Simulation summary

Hf1 N7 Ti1 Zr5 (Cm, no. 8), B on the N site (B_N) (site 6 of 7), 1 out of 21
functional: HSE06
density of states within about 0.4 eV of the Fermi level: 0.273 states/eV per atom

Co1 Fe1 Mn1 Pd1 (110) surface (P4mm, no. 99), d_slab = 5.8 Å
functional: PBEsol+DMFT
largest lasting moment of a d shell in the paramagnet: 3.954 μB
largest instantaneous moment of a d shell: 4.035 μB

CaZnSn (Pnma), (001) surface, 7.9 Å film
functional: PBEsol
density of states within about 0.2 eV of the Fermi level: 0.280 states/eV per atom

CeNiGa6 (P4/mmm), neutral Ce vacancy, 32-atom cell
functional: PBEsol
remark: doubtful
spin polarisation near the Fermi level: 12.24 %
net spin moment of the cell: 0.599 μB

O3 Sr1 Zn2 (Immm, no. 71), Ga on the Zn site (Ga_Zn), 1 out of 18
functional: HSE06
calculated widest gap near the Fermi level: 2.771 eV
calculated gap between filled and empty levels: 0.000 eV

As2 Cr1 La1 (11-20) surface (R-3m, no. 166), d_slab = 6.0 Å
functional: GAM
remark: doubtful: it includes the strain energy of another functional's geometry
surface energy: 0.68 J/m²

SrCuBiS3 (P21/m), (010) surface, 7.9 Å film
functional: vdW-DF2
electron affinity: 3.57 eV

Ti3TaAl4 (C2/m), Ga substituting for Al (site 1 of 2), 1 in 16
functional: SevenNet-0 (machine-learned potential)
substitution energy: -0.09 eV

Ba1 Co4 P4 Y1 (P4/mmm, no. 123)
functional: PBEsol+DMFT
largest lasting moment of a d shell in the paramagnet: 0.269 μB
largest instantaneous moment of a d shell: 1.397 μB

B2 WMo (Pm-3m), Nb substituting for W, 12.5% Nb
functional: r²SCAN+rVV10
density of states within about 0.4 eV of the Fermi level: 0.474 states/eV per atom

Ga12 Gd4 Pd1 (Im-3m, no. 229)
functional: BEEF-vdW
density of states within about 0.4 eV of the Fermi level: 0.390 states/eV per atom
largest spin moment on one atom: 6.762 μB

Fe6Co2PtNi (P4mm), Mn substituting for Fe (next to 4 Fe and 4 Ni), 16.7% Mn
functional: PBEsol
density of states within about 0.4 eV of the Fermi level: 0.946 states/eV per atom
spin polarisation near the Fermi level: -25.96 %
net spin moment of the cell: 19.45 μB
largest spin moment on one atom: 2.911 μB